DFT (r2SCAN) predicts that PtCoZrMg (F-43m) has a maximum local spin magnetic moment μ_spin within a sphere of 1.61 μ_B.
r²SCAN+U+rVV10 predicts that InMnKBr4 (P21/m) has a maximum local spin magnetic moment μ_spin within a sphere of 4.39 μ_B.